At the harmonic transition-state theory on rev-vdW-DF2 level, *CH3C(C)CH3 → *CH3C(C)CH2 + *H over Mo(110) (remark: this method missed its lab check on barriers) shows a log10 of the forward rate constant in s⁻¹ at 200 °C of 9.3, a log10 of the forward rate constant in s⁻¹ at 300 °C of 9.9, a log10 of the forward rate constant in s⁻¹ at 400 °C of 10.3 and a log10 of the reverse rate constant in s⁻¹ at 300 °C, per site at unit coverages of 3.6.
According to DFT (r2SCAN), W replacing Al (WAl) in alpha-Al2O3 (No. 167) (charge state 0, 3 unpaired spins) has a distance of the tungsten atom from its nominal lattice position of 0.00 angstrom.